Calculated properties

a rearranged model of amorphous InGaZnO₄ with OH termination in which bromine replaces 6.9 OH groups per square nanometer (1.16 nm² supercell) was studied in r²SCAN+rVV10 (remark: a rebuilt layer, which a real surface needn't reach; one patch of a glass that a learned potential made), where its mean Bader charge before the modification (surface In bonded to 3 Br of the added atoms) equals 1.98 e, its mean Bader charge after the modification (surface In bonded to 3 Br of the added atoms) equals 1.73 e, its mean length of the intact back bonds to O before the modification (surface In bonded to 3 Br of the added atoms) equals 2.195 Å and its mean length of the intact back bonds to O after the modification (surface In bonded to 3 Br of the added atoms) equals 2.172 Å. the first transition state in the aqueous cleavage of the Zr-O bond of ZrF3-OZr(OH)3 (a cluster model of ZrO2) by HF (3 further explicit waters, etchant at 1 mol/L, a path on which the metal first binds the new group; at this point: Zr-F forms and H transfer) was studied in ωB97M-V/SMD//B3LYP-D4, where its Zr-O Wiberg bond order (bond to the leaving group) equals 0.46, its intrinsic atomic orbital charge on the central Zr equals 1.93 e, its intrinsic atomic orbital charge on the leaving O equals -0.82 e and its Zr-F Wiberg bond order (forming bond) equals 0.05. Within r2SCAN, an O atom (bonded to 2 In and 2 Zn at 2.06 to 2.37 Å) in amorphous In-Ga-Zn oxide (In:Ga:Zn = 2:1:3) (defect-free, quenched sample 2) (remark: such values missed their lab check; a learned potential made the glass) is found to have a quadrupole coupling C_Q of ¹⁷O of 2.67 MHz and a field-gradient asymmetry η of 0.61. Within r²SCAN+rVV10, a gain peak (mostly the O-H stretch of hydrogen-bonded OH bonded to Si; the higher in wavenumber of 2 such) in the infrared difference spectrum (after less before, reacting groups only, field normal to the surface, 20 cm-1 line width) of the step O-SiHCl2* + H2O → O-SiHCl(OH)* + HCl (earlier: SiHCl3 binds at O-H and loses Cl as HCl) on amorphous SiO₂ with a surface OH density of 4.1 nm⁻² (1.5 nm² surface cell) (remark: such values missed their lab check in r2SCAN+rVV10; one small patch, and a learned potential made the glass; the product may have lower forms) is found to have a harmonic wavenumber of 3475 cm-1. Within PBEsol, the band of the symmetric N-H stretch of NH2 bonded to Si (one mode per cell) at the reacting site after the step NH3(g) → NH2* + H* (at two bonded surface atoms (bare Si and bare Si)) on otherwise H-covered Si(110) (1.3 nm² cell) (remark: not checked against measurements; the product may have lower forms) is found to have an infrared intensity (per cell, field normal to the surface) of 0.9 km/mol. Within r²SCAN+rVV10, one Ne atom in sp²-hybridized amorphous BN (bottleneck geometry for a single cell: centre to nearest atom of the empty glass 1.63 Å, ring composition 7 B and 7 N, shortest guest–glass separation Ne···N 2.33 Å) (remark: not checked against measurements; the glass is a bond-switching model; bonds of the glass change) is found to have a barrier to permeation (highest point of the easiest path through the glass, relative to the free gas) of 1.56 eV, a barrier to diffusion (highest point of the easiest path through the glass, relative to the lowest site) of 1.75 eV and a zero-point correction to the barrier to permeation of 0.04 eV. Within r²SCAN+rVV10, MoO2Cl2 adsorbed on a full inhibitor layer of butylphosphonic acid (bound by BuPO3H2 → PC4H10O3* + ½ H2; 5.9 per nm²) on clean Mo(110) (surface cell area 1.54 nm²) (remark: not checked against measurements; the adsorbed precursor is ionized, so this holds only at about one per cell) is found to have a molecular adsorption energy (negative if bound) of -0.76 eV. Within r²SCAN + T-matrix and Boltzmann transport, La on Hf's site in monoclinic HfO2 [P21/c] (charge -1, no free-carrier scattering, 1e20 defects/cm³, averaged over directions) (remark: this method missed its lab check on dopants that give free carriers; the defect's scattering is probably a little low; the host's anharmonic force constants fit less well than usual) is found to have a lattice thermal conductivity at 200 K of 16.0 W/(m K), a lattice thermal conductivity at 400 K of 8.33 W/(m K) and a lattice thermal conductivity at 600 K of 5.82 W/(m K). Within HSE06, boron on the indium site in indium monoarsenide is found to have a distance from the B atom to its nearest neighbour, As (charge 0) of 2.19 Å and a displacement of the B atom from the lattice site (charge 0) of 0.05 Å. An O atom (in ClMoO2; bonded to Mo; one of 2 alike) of the adsorbed product of the step O-H* + MoO2Cl2 → O-MoO2Cl* + HCl on AlN(101̄0) with one OH adsorbed at each top-layer Al site and one H at each top-layer N site (adsorption density 1.08 nm⁻²) was studied in r²SCAN+rVV10 (remark: the surface is metastable, as it has a lower form; the product may have lower forms), where its bond length O-Mo equals 1.69 Å and its height above the adsorbate-free surface's top heavy atom equals 2.5 Å. The bromine interstitial in β-trisilicon tetranitride (lowest-energy state along the hop path) was studied in HSE06 (remark: not checked against measurements), where its lowest principal value of the elastic dipole (positive if it expands the crystal) (charge +1, Fermi level at the valence band top) equals 3.1 eV, its middle principal value of the elastic dipole (positive if it expands the crystal) (charge +1, Fermi level at the valence band top) equals 10.0 eV and its highest principal value of the elastic dipole (positive if it expands the crystal) (charge +1, Fermi level at the valence band top) equals 19.5 eV. Within RPBE ΔSCF on r²SCAN+rVV10 geometries, a surface Ir atom (bonded to O and 9 Ir, and to Zr of the adsorbate; 1.3 Å below the adsorbate-free surface's top heavy atom) beside intact adsorbed Zr(NMe2)4 on Ir(111), with a quarter layer of O in fcc hollows (2×2) (coverage 0.98 per nm²) (remark: its lab check passed, but had no case like this) is found to have a core-level Ir 4f7/2 binding energy (from the Fermi level, calibrated to one measured line) of 60.72 eV and a core-level Ir 4f7/2 binding-energy shift (relative to the substrate's own line) of -0.09 eV. substitutional B at a site 2.3 Å below the Pt(111) surface (B does not stay on-site when relaxed) was studied in r²SCAN+rVV10 on rescaled rev-vdW-DF2 geometries (remark: the same calculation in rev-vdW-DF2 missed its lab check on pure metals), where its substitution energy (B taken from gaseous BH3 minus 3/2 H2, Pt returned to solid Pt) equals -1.66 eV and its segregation energy (from the like site 4.6 Å deep, negative if this site is favored) equals -0.60 eV. Within RPBE, the Ni adatom on CsCl-structured NiAl(111) with Al termination (most stable bulk-truncated termination) (remark: not checked against measurements; this ideal face wouldn't be stable in equilibrium) is found to have an effective formation energy (against the bulk, stoichiometric crystal at 300 °C) of -0.24 eV. tetragonal (P42/nmc) HfO2 with La on 12.5% of the cation sites and Nb on 12.5% of the cation sites (stress-free, one quasi-random Hf24La4Nb4O64 cell) was studied in r2SCAN (remark: the same calculation in r2SCAN+rVV10 missed its lab check; the tetragonal cell is distorted, and is tetragonal only on average), where its mean static permittivity (at fixed strain) equals 29.2, its lowest principal static permittivity (at fixed strain) equals 20.0, its middle principal static permittivity (at fixed strain) equals 30.5 and its highest principal static permittivity (at fixed strain) equals 37.2. Within r2SCAN, diffusion of the pair of substitutional Cr and a vacancy on Al sites along the (10-14) twin boundary in corundum Al2O3 (Q = -3) (remark: not checked against measurements; no finite-size charge correction; the two grains differ in potential) is found to have a migration barrier (along [-12-10]) of 2.54 eV, a migration barrier (along [-2021]) of 2.46 eV and a migration barrier in the easiest direction minus the bulk's of -0.54 eV.